{"formula": "NbSiC2", "sg": "P6_3mc, hexagonal", "xc": "DFT (r2SCAN)", "remark": "doubtful: it includes the strain energy of another functional's geometry", "heat of formation [eV per atom]": 0.03}
{"formula": "Sr2ZrSnO6", "sg": "Amm2, orthorhombic", "xc": "DFT-PBEsol", "heat of formation [eV per atom]": -2.85}